Calculated properties

HSE06 ΔSCF on r2SCAN geometries predicts that B on Ge's site next to interstitial Li in diamond-cubic Ge (Fd-3m) (at the measured lattice, charge 0, atom: B with 4 Ge at 2.15 to 2.19 Å and 1 Li at 2.29 Å, part of the defect) (remark: such values missed their lab check, which had only other elements; one k-point can split like atoms by about 0.3 eV) has a B 1s core-level shift with respect to B_Ge in the -1 charge state of 0.43 eV.
HSE06 ΔSCF on r2SCAN geometries predicts that O on N's site next to interstitial H in h-BN (P63/mmc) (at the measured lattice, charge 0, atom: B with 1 H at 1.19 Å, 2 N at 1.49 Å and 1 O at 1.72 Å, 1.2 Å from the defect) (remark: such values missed their lab check, which had only other elements) has a B 1s core-level binding energy shift from the defect-free crystal of -0.33 eV.